In experiments on PbTe (Fm-3m), the band gap is 0.32 eV (298 K). In experiments on PbTe (rocksalt, Fm-3m), the smallest direct gap is 0.32 eV (300 K, direct).
Task: estimate the HSE06 result for PbTe in P6$_3$/mmc.
Answer: calculated least direct gap 0.97 eV and calculated band gap with spin-orbit coupling 0.18 eV

Experimentally, Cu2SiTe3 (cubic or tetragonal) has a density of 5.69 g/cm³ (X-ray density, X-ray diffraction).
Q: What does HSE06 give for Cu$_2$SiTe$_3$ in Pnnm?
A: The calculated least direct gap is 1.50 eV, the density is 5.41 g/cm³ and the energy above competing phases is 39 meV/atom.

Q: What does HSE06+D3 give for CuCdAuSiTe$_4$ in Pc?
A: The calculated least direct gap is 1.16 eV, the density is 6.78 g/cm³ and the energy above competing phases is 28 meV/atom.

Task: estimate the HSE06 result for K2NaAgAl4S8 in P21/c.
Answer: calculated least direct gap 3.87 eV